GaN (P63mc), Mg on Ga's site at the threading mixed (a+c) dislocation, Burgers vector 1/3⟨11-23⟩, line along [0001], glide plane (1-100), lowest core structure found, one defect per 10.4 Å of line | r²SCAN | Mg nearest-neighbour distance at the dislocation core (q = -1): 2.11 Å | Löwdin charge on Mg at the dislocation core in charge state -1: 1.62 e | lowest-energy site to core center distance (q = -1): 3.9 Å | percentage excess in Voronoi volume, in the pristine core, at its preferred site in charge state -1: 16.0 %